First-principles data

solid C4N4S4Si (SMILES S=C=N[Si](N=C=S)(N=C=S)N=C=S), molecular crystal, space group I41/a, 8 formula units per primitive cell | rev-vdW-DF2 (remark: this method missed its lab check on differences between like compounds; probably too high, as the crystal has no thermal expansion or disorder; a very soft mode may overstate the entropy and pressure) | ΔS_subl (T = 298 K, P = 1 bar) 262 J/(mol K)
crystalline Cr(C5H5)(CO)3H, molecular crystal, space group P21/c, 4 formula units per primitive cell | rev-vdW-DF2 (remark: this method missed its lab check on differences between like compounds; probably too high, as the crystal has no thermal expansion or disorder) | ΔS_subl (T = 298 K, P = 1 bar) 195 J/(mol K)
sublimation 1/3 Ag3(C5HF6N2)3(s) → AgC5F6HN2(g) (C5HF6N2 has SMILES FC(F)(F)c1cc(C(F)(F)F)[n-]n1), molecular crystal, space group P-1, 2 formula units per primitive cell, an ordered model of a disordered crystal | rev-vdW-DF2 (remark: this method missed its lab check on differences between like compounds; probably too high, as the crystal has no thermal expansion or disorder; a very soft mode may overstate the entropy and pressure) | ΔS_subl (T = 298 K, P = 1 bar) 241 J/(mol K)